Calculated properties

PBEsol on rescaled r²SCAN geometries predicts that an unsupported (10-10) film with a thickness of 0.76 nm, made of WC (P-6m2, No. 187) ([1-210] transport at 300 K, 6 atomic planes, top and bottom surfaces differ, upper one terminated by C) (remark: not checked against measurements; a lower magnetic state may have been missed; functionals differ widely on its moments) has a ballistic conductance normalised to width of 11.6 G₀/nm, a ballistic conductance per unit area of 1.19 ×10¹⁵ S/m², a bulk-normalized ballistic conductance per area of 3.91 and a σ/σ_bulk (same constant τ) of 3.40.
RPBE on rescaled r²SCAN geometries gives an unsupported (111) film with a thickness of 1.84 nm, made of CoSi2 (Fm-3m, No. 225) (18 atomic planes, Si termination top and bottom, bulk-truncated d12(Si–Co) = 0.77 Å, 300 K, I ∥ [10-1]) (remark: not checked against measurements) a ballistic Landauer conductance per unit width at μ − EF = -0.2 eV of 19.1 G₀/nm, a ballistic Landauer conductance per unit width at μ − EF = -0.1 eV of 19.6 G₀/nm, a ballistic Landauer conductance per unit width at μ − EF = +0.1 eV of 17.8 G₀/nm and a ballistic Landauer conductance per unit width at μ − EF = +0.2 eV of 14.8 G₀/nm.
PBEsol on rescaled r²SCAN geometries predicts that a free-standing 0.9 nm thick (110) film of W (Im-3m) (4 atomic layers, 300 K, current along [1-1-1]) (remark: not checked against measurements) has a ballistic conductance normalised to width of 15.7 G₀/nm, a ballistic conductance per unit area of 1.36 ×10¹⁵ S/m², a bulk-normalized ballistic conductance per area of 1.43 and a σ/σ_bulk (same constant τ) of 1.15.
DFT (r2SCAN) gives a free-standing 1.05 nm thick (110) film of RuAl (Pm-3m) (5 atomic layers, with 7.9 O atoms/nm² adsorbed in an ordered layer on the top face, 300 K, current along [1-10]) (remark: not checked against measurements; magnetic here, unlike the bulk, perhaps spuriously; functionals differ widely on its moments) a ballistic conductance normalised to width of 9.68 G₀/nm, a ballistic conductance per unit area of 0.711 ×10¹⁵ S/m², a bulk-normalized ballistic conductance per area of 0.522, a σ/σ_bulk (same constant τ) of 0.339, a majority-spin fraction of the ballistic conductance of 41 % and a ballistic conductance relative to the clean film along the same crystal direction of 0.776.
PBEsol on rescaled r²SCAN geometries gives an unsupported (111) film with a thickness of 1.1 nm, made of Rh (Fm-3m, No. 225) (thickness: 5 atomic layers, top-side adsorbate: ordered H at 8 atoms/nm², temperature: 300 K, transport direction: [1-21]) (remark: not checked against measurements; functionals differ widely on its moments) a ballistic Landauer conductance per unit width at μ − EF = -0.2 eV of 24.9 G₀/nm, a ballistic Landauer conductance per unit width at μ − EF = -0.1 eV of 24.9 G₀/nm, a ballistic Landauer conductance per unit width at μ − EF = +0.1 eV of 23.5 G₀/nm and a ballistic Landauer conductance per unit width at μ − EF = +0.2 eV of 23.2 G₀/nm.
PBEsol on rescaled r²SCAN geometries predicts that an unsupported (111) film with a thickness of 0.83 nm, made of Cu (Fm-3m, No. 225) (at 300 K, for charge transport in the [1-21] direction in a slab of 4 atomic planes) (remark: not checked against measurements) has a ballistic conductance normalised to width of 12.3 G₀/nm, a ballistic conductance per unit area of 1.16 ×10¹⁵ S/m², a bulk-normalized ballistic conductance per area of 1.02 and a σ/σ_bulk (same constant τ) of 0.985.
PBEsol + non-self-consistent spin-orbit coupling on rescaled r²SCAN geometries gives a free-standing 3 nm thick (100) film of Mo (Im-3m) (19 atomic layers, 300 K, current along [001]) (remark: not checked against measurements) a ballistic Landauer conductance per unit width at μ − EF = -0.2 eV of 32.6 G₀/nm, a ballistic Landauer conductance per unit width at μ − EF = -0.1 eV of 29.0 G₀/nm, a ballistic Landauer conductance per unit width at μ − EF = +0.1 eV of 31.8 G₀/nm and a ballistic Landauer conductance per unit width at μ − EF = +0.2 eV of 35.6 G₀/nm.
RPBE on rescaled r²SCAN geometries predicts that a free-standing 1.9 nm thick (111) film of Ag (Fm-3m) (8 atomic layers, 300 K, current along [10-1]) (remark: not checked against measurements) has a ballistic Landauer conductance per unit width at μ − EF = -0.2 eV of 20.9 G₀/nm, a ballistic Landauer conductance per unit width at μ − EF = -0.1 eV of 21.2 G₀/nm, a ballistic Landauer conductance per unit width at μ − EF = +0.1 eV of 21.8 G₀/nm and a ballistic Landauer conductance per unit width at μ − EF = +0.2 eV of 21.9 G₀/nm.
PBEsol + non-self-consistent spin-orbit coupling on rescaled r²SCAN geometries predicts that an unsupported (0001) film with a thickness of 1.11 nm, made of MoP (P-6m2, No. 187) (7 atomic layers, Mo-terminated on both sides, ordered F adlayer of 5.5 atoms/nm² on the top surface, T = 300 K, transport along [11-20]) (remark: not checked against measurements; functionals differ widely on its moments) has a ballistic Landauer conductance per unit width at μ − EF = -0.2 eV of 8.98 G₀/nm, a ballistic Landauer conductance per unit width at μ − EF = -0.1 eV of 8.80 G₀/nm, a ballistic Landauer conductance per unit width at μ − EF = +0.1 eV of 7.17 G₀/nm and a ballistic Landauer conductance per unit width at μ − EF = +0.2 eV of 6.70 G₀/nm.
PBEsol on rescaled r²SCAN geometries predicts that a free-standing 0.67 nm thick (111) film of Ta (Im-3m) (7 atomic layers, 300 K, current along [10-1]) (remark: not checked against measurements; functionals differ widely on its moments) has a ballistic Landauer conductance per unit width at μ − EF = -0.2 eV of 6.46 G₀/nm, a ballistic Landauer conductance per unit width at μ − EF = -0.1 eV of 6.78 G₀/nm, a ballistic Landauer conductance per unit width at μ − EF = +0.1 eV of 6.13 G₀/nm and a ballistic Landauer conductance per unit width at μ − EF = +0.2 eV of 4.87 G₀/nm.
PBEsol on rescaled r²SCAN geometries predicts that an unsupported (110) film with a thickness of 1.09 nm, made of Ir (Fm-3m, No. 225) (thickness: 8 atomic layers, top-side adsorbate: ordered Cl at 9.5 atoms/nm², temperature: 300 K, transport direction: [1-10]) (remark: not checked against measurements; functionals differ widely on its moments; the adsorbed atoms are so close that they probably repel and overlap) has a ballistic conductance normalised to width of 21.2 G₀/nm, a ballistic conductance per unit area of 1.51 ×10¹⁵ S/m², a bulk-normalized ballistic conductance per area of 0.740 and a σ/σ_bulk (same constant τ) of 0.506.
DFT (r2SCAN) gives a free-standing 0.66 nm thick (100) film of CoSi (P213) (12 atomic layers, both faces Co/Si-terminated and cut 0.87 Å above the next Co/Si layer, with 5.2 O atoms/nm² adsorbed in an ordered layer on the top face, 300 K, current along the more conductive in-plane <100> axis) (remark: not checked against measurements; magnetic here, unlike the bulk, perhaps spuriously) a ballistic Landauer conductance per unit width at μ − EF = -0.2 eV of 2.70 G₀/nm, a ballistic Landauer conductance per unit width at μ − EF = -0.1 eV of 2.51 G₀/nm, a ballistic Landauer conductance per unit width at μ − EF = +0.1 eV of 2.34 G₀/nm and a ballistic Landauer conductance per unit width at μ − EF = +0.2 eV of 1.60 G₀/nm.
RPBE on rescaled r²SCAN geometries predicts that a free-standing 0.51 nm thick (100) film of NiSi (Pnma) (8 atomic layers, both faces Si-terminated and cut 0.87 Å above the next Ni layer, 300 K, current along [001]) (remark: not checked against measurements) has a ballistic conductance normalised to width of 4.91 G₀/nm, a ballistic conductance per unit area of 0.731 ×10¹⁵ S/m², a bulk-normalized ballistic conductance per area of 1.49 and a σ/σ_bulk (same constant τ) of 0.977.
DFT (r2SCAN) predicts that an unsupported (100) film with a thickness of 1.15 nm, made of ZrN (Fm-3m, No. 225) (at 300 K, for charge transport in the [001] direction in a slab of 5 atomic planes) (remark: not checked against measurements) has a ballistic Landauer conductance per unit width at μ − EF = -0.2 eV of 13.6 G₀/nm, a ballistic Landauer conductance per unit width at μ − EF = -0.1 eV of 14.2 G₀/nm, a ballistic Landauer conductance per unit width at μ − EF = +0.1 eV of 14.2 G₀/nm and a ballistic Landauer conductance per unit width at μ − EF = +0.2 eV of 14.1 G₀/nm.
RPBE on rescaled r²SCAN geometries gives an unsupported (10-10) film with a thickness of 0.7 nm, made of Ru (P63/mmc, No. 194) (atomic layers: 6, termination: Ru on both faces, cut 0.78 Å above the adjacent layer, top-face adsorbate: ordered F, 8.7 at./nm², temperature: 300 K, transport direction: [1-210]) (remark: not checked against measurements; functionals differ widely on its moments) a ballistic conductance normalised to width of 12.6 G₀/nm, a ballistic conductance per unit area of 1.37 ×10¹⁵ S/m², a bulk-normalized ballistic conductance per area of 0.954, a σ/σ_bulk (same constant τ) of 0.635, a majority-spin fraction of the ballistic conductance of 50 % and a ballistic conductance relative to the clean film along the same crystal direction of 0.785.
RPBE on rescaled r²SCAN geometries gives a free-standing 0.78 nm thick (001) film of MoSi2 (I4/mmm) (6 atomic layers, both faces Si-terminated and cut 1.29 Å above the next Mo layer, with 9.7 F atoms/nm² adsorbed in an ordered layer on the top face, 300 K, current along [110]) (remark: not checked against measurements) a ballistic Landauer conductance per unit width at μ − EF = -0.2 eV of 4.64 G₀/nm, a ballistic Landauer conductance per unit width at μ − EF = -0.1 eV of 4.82 G₀/nm, a ballistic Landauer conductance per unit width at μ − EF = +0.1 eV of 7.37 G₀/nm and a ballistic Landauer conductance per unit width at μ − EF = +0.2 eV of 5.49 G₀/nm.